## an isolated pair of neutral Be and Mn atoms, lowest electronic state found, relative to the separate atoms
scalar-relativistic Hartree-Fock results
remark: not checked against measurements
interatomic potential energy U(r) at r = 0.1 Å: 7337.2 eV
interatomic potential energy U(r) at r = 0.125 Å: 5151.9 eV
interatomic potential energy U(r) at r = 0.15 Å: 3796.5 eV
interatomic potential energy U(r) at r = 0.2 Å: 2229.9 eV
interatomic potential energy U(r) at r = 0.25 Å: 1390.8 eV
interatomic potential energy U(r) at r = 0.3 Å: 909.7 eV

## two-atom system of uncharged Ca and Mo in free space, lowest-energy electronic solution found, vs. two non-interacting atoms
scalar-relativistic MP2 results
remark: not checked against measurements
interatomic potential energy U(r) at r = 0.35 Å: 4067.2 eV
interatomic potential energy U(r) at r = 0.4 Å: 2810.7 eV
interatomic potential energy U(r) at r = 0.45 Å: 2012.5 eV
interatomic potential energy U(r) at r = 0.5 Å: 1484.7 eV
interatomic potential energy U(r) at r = 0.6 Å: 857.2 eV
interatomic potential energy U(r) at r = 0.7 Å: 518.6 eV